DFT results

* YSbS₃ [P2₁/m], (010) surface plane, 10.1 Å thick: hybrid DFT (HSE06) surface energy 0.4 J/m2
* Fe3Ni5 [Cmmm]: RPA@PBEsol (remark: doubtful: it includes the strain energy of another functional's geometry) formation energy -0.1 eV/atom
* Co₂Rh₃NiAl₆ [Immm]: DFT (PBEsol) density 7.241 g/cm³, mean distance to the nearest neighbour 2.512 Å, lattice constant a 4.127 Å, lattice constant b 5.805 Å, lattice constant c 12.39 Å, mean distance from Rh to its 8 nearest neighbours 2.523 Å
* MgCdZn2Se4 [Cm], Sb substituting for Se (next to 1 Cd, 1 Mg and 2 Zn), 1 in 16: DFT (r2SCAN) theoretical widest gap near the Fermi level 0.971 eV, theoretical gap between filled and empty levels 0.412 eV
* BaIr₄In₆ [I4̄2m]: DFT (PBEsol) elastic constant C33 163.8 GPa, elastic constant C44 39.67 GPa, Poisson's ratio (Hill average) 0.363, longitudinal speed of sound in a polycrystal 3.785 km/s, transverse speed of sound in a polycrystal 1.754 km/s, elastic Debye temperature 209.7 K
* MgSn₃PbSe₅ [Cm]: DFT (r2SCAN) (remark: doubtful: the gap is so narrow that the bands may be inverted) hole mass (harmonic mean over directions) 0.138 m_e
* TiPo [P63/mmc], (11-20) surface, 9.3 Å film: r2SCAN+D3(BJ)+SOC work function 3.7 eV
* Pt₂Ni₃Si₂ [C2/m]: DFT (r2SCAN) lattice constant a 8.146 Å, lattice constant b 3.642 Å, lattice constant c 6.163 Å, density 11.97 g/cm³, mean distance to the nearest neighbour 2.340 Å, β of the conventional cell 109.2 °
* ordered Cd₀.₂₅Zn₀.₃₇₅Hg₀.₃₇₅S₀.₂₅Te₀.₇₅ [C2]: DFT (r2SCAN) formation energy -0.5 eV/atom
* Fe8Al3 [R-3m], (10-11) surface, 3.4 Å film: PBEsol+DMFT largest lasting moment of a d shell in the paramagnet 2.513 μB, largest instantaneous moment of a d shell 2.751 μB
* V₂OH₂F₂ [C2/c]: DFT (r2SCAN) volume 11 Å³/atom
* Sr₂SnSb₂ [P4/mbm]: DFT (PBEsol) (remark: doubtful) density of states within about 0.2 eV of the Fermi level 0.540 states/eV per atom
* ScPtNiGa [P6₃mc], (101̄0) surface plane, 7.2 Å thick: HISS+SOC work function 4.0 eV
* CaLaAgSe₃ [P2₁/m]: DFT (LDA) mean electron effective mass 0.44 m_e
* YMn₆Ge₆ [P6/mmm], (101̄1) surface plane, 3.9 Å thick: PBEsol+SOC density of states within about 0.2 eV of the Fermi level 1.028 states/eV per atom, largest spin moment on one atom 3.500 μB, largest orbital moment on one atom, in size 0.016 μB
* BiF₃ [P3̄c1], (0001) surface plane, 7.2 Å thick: DFT (LDA) electron affinity 4.3 eV
* SrPd2P4 [I4/mmm]: vdW-DF-C09 theoretical band gap 0.0 eV
* TaWMo₂P₄ [P3m1]: hybrid DFT (HSE06) density of states within about 0.2 eV of the Fermi level 0.341 states/eV per atom
* Pd₅SnTe₂ [I4/mmm]: r2SCAN+D3(BJ) formation energy -0.5 eV/atom
* Ba₂MgRuO₆ [Fm3̄m], Mo_Ru, substituted fraction x = 1/4: DFT (r2SCAN) (remark: not the ground state) lattice constant a 8.067 Å, mean distance from the doped site to its 6 nearest neighbours 1.927 Å, change in volume per atom 0.408 %
* InAl₅P₃Sb₃ [P3m1], V_Sb× (site 1 of 3), periodic cell with 48 atoms: vdW-DF-cx (remark: doubtful) net spin moment of the cell 0.947 μB
* CoAl₃ [P3̄m1]: EAM (force field) bulk modulus 101 GPa
* LaCuS₂ [P2₁/c], Te_S (3-fold site), substituted fraction x = 1/16: DFT (r2SCAN) substitution energy 1.2 eV
* CuAu-ordered CuInS₂ [P4̄m2], Br_S, substituted fraction x = 1/16: hybrid DFT (HSE06) substitution energy 1.4 eV
* Ca₂Al₂O₅ [Ima2]: hybrid DFT (HSE06) theoretical widest gap near the Fermi level 5.309 eV, theoretical gap between filled and empty levels 5.309 eV
* Ti₂NbPd₉ [P4/mmm]: DFT (r2SCAN) density of states within about 0.4 eV of the Fermi level 1.131 states/eV per atom
* ordered Li₂RhAl₀.₂₅Ga₀.₇₅ [P4̄3m], Cd_Ga, substituted fraction x = 1/6: DFT (r2SCAN) lattice constant a 5.984 Å, mean distance from the doped site to its 8 nearest neighbours 2.682 Å, change in volume per atom 2.032 %
* Sr₂B₄SnPbS₁₂ [P1̄]: DFT (PBEsol) mean distance from Sn to its 6 nearest neighbours 2.567 Å
* Lu₂Te₃ [Fddd], (001) surface plane, 18.9 Å thick: r2SCAN+rVV10 theoretical band gap 1.0 eV
* WVO4 [I41md]: OFR2 density of states within about 0.4 eV of the Fermi level 0.367 states/eV per atom
* ordered Ta₀.₅Nb₀.₅C [P4/nmm]: DFT (r2SCAN) lattice constant a 3.163 Å, lattice constant c 8.940 Å
* Nb₄IrRhAl₆ [P3̄m1]: PET-OMat-S (machine-learned potential) bulk modulus 156 GPa